When the Ti_W defect in freestanding single-layer 2H-WS2 at −2% biaxial strain is calculated with rev-vdW-DF2 (remark: not checked against measurements), the formation energy when neutral (from hcp Ti and bcc W) is -0.06 eV.
We ran HSE on Cr_Mo + H adatom pair in a suspended 2H-MoSe2 monolayer (remark: the same atoms are lower as another defect; a hybrid suits the metal reservoir poorly; a lower bound, as the guest's own compounds aren't counted; not checked against measurements) and found that its formation energy when neutral (Mo-rich, with Cr from bcc Cr and H from H2 gas) is 2.22 eV and its formation energy when neutral (Se-rich, with Cr from bcc Cr and H from H2 gas) is -0.09 eV.